| formula | case | functional | remark | result |
|---|---|---|---|---|
| gas-phase reaction WH2F4 + H2 → WH3F3 + HF | - | PBE0-D3(BJ)//ωB97X-D3(BJ) | the same calculation in ωB97M-V missed its lab check on transition metals' reaction enthalpies | H(products) − H(reactants) at 298 K 70.6 kJ mol⁻¹ |
| gas-phase ligand exchange between RuH2(O)F2 and AlH3 to form RuH3(O)F and AlH2F | - | PBE0-D3(BJ)//ωB97X-D3(BJ) | not checked against measurements; a species has a lower, rearranged form | H(products) − H(reactants) at 298 K -215.6 kJ mol⁻¹ |
| protolytic ligand exchange Al(CH3CH(CH3)O)(CH3)2 + CH3SH → Al(CH3S)(CH3)2 + CH3CH(CH3)OH in the gas phase | - | r2SCAN-D4//ωB97X-D3(BJ) | - | H(products) − H(reactants) at 298 K 32.7 kJ mol⁻¹ |
| the gas-phase abstraction Pt(CH3)2(CO)2 + CH3 → Pt(CH2)(CH3)(CO)2 + CH4 | - | PW6B95-D3(BJ)//ωB97X-D3(BJ) | the same calculation in ωB97M-V missed its lab check on transition metals' reaction enthalpies | H(products) − H(reactants) at 298 K -34.7 kJ mol⁻¹ |
| gas-phase reaction TaH3I2 + H2 → TaH4I + HI | - | CCSD(T)//ωB97X-D3(BJ) | the same calculation in ωB97M-V missed its lab check on transition metals' reaction enthalpies | H(products) − H(reactants) at 298 K 193.8 kJ mol⁻¹ |
| gas-phase reaction Hf(OH)F3 + H2O → Hf(OH)2F2 + HF | - | r2SCAN-D4//ωB97X-D3(BJ) | the same calculation in ωB97M-V missed its lab check on transition metals' reaction enthalpies | H(products) − H(reactants) at 298 K 49.7 kJ mol⁻¹ |
| the gas-phase ligand exchange WH2F4 + BH3 → WH3F3 + BH2F | - | PBE0-D3(BJ)//ωB97X-D3(BJ) | not checked against measurements | H(products) − H(reactants) at 298 K -64.8 kJ mol⁻¹ |
| gas-phase reaction Mo(MeCp)(CO)(NO) + Si(OH)(CH3)(OSiH3)2 → MoH(OSi(CH3)(OSiH3)2)(MeCp)(CO)(NO) | second reactant: a molecular model of a silanol beside a methyl; surface modeled: a low-k organosilicate | ωB97M-V//ωB97X-D3(BJ) | not checked against measurements; the path may end in a higher isomer of the product | H(products) − H(reactants) at 298 K -129.1 kJ mol⁻¹; ΔG of reaction at 100 °C and 1 bar -45.1 kJ mol⁻¹; ΔG of reaction at 200 °C and 1 bar -21.7 kJ mol⁻¹; ΔG of reaction at 300 °C and 1 bar 1.6 kJ mol⁻¹; ΔG of reaction at 400 °C and 1 bar 24.9 kJ mol⁻¹ |
| gas-phase addition Mo((CH3)3CN)2Cl2 + Si2H6 → Mo(SiH3NC(CH3)3)((CH3)3CN)(SiH3)Cl2 | - | PW6B95-D3(BJ)//ωB97X-D3(BJ) | not checked against measurements | H(products) − H(reactants) at 298 K -61.5 kJ mol⁻¹ |
| gas-phase abstraction MoH2Cp2 + F → MoHCp2 + HF | - | PW6B95-D3(BJ)//ωB97X-D3(BJ) | the same calculation in ωB97M-V missed its lab check on transition metals' reaction enthalpies | H(products) − H(reactants) at 298 K -279.6 kJ mol⁻¹ |
| the gas-phase protolysis PtCl2(CO)2 + CH3CH2OH → Pt(CH3CH2O)Cl(CO)2 + HCl | - | PBE0-D3(BJ)//ωB97X-D3(BJ) | the same calculation in ωB97M-V missed its lab check on transition metals' reaction enthalpies | H(products) − H(reactants) at 298 K 75.3 kJ mol⁻¹ |
| the gas-phase protolysis Al(CH3)2Cl + (CH3)3CNH2 → Al((CH3)3CNH)(CH3)2 + HCl | - | PBE0-D3(BJ)//ωB97X-D3(BJ) | - | H(products) − H(reactants) at 298 K 78.6 kJ mol⁻¹ |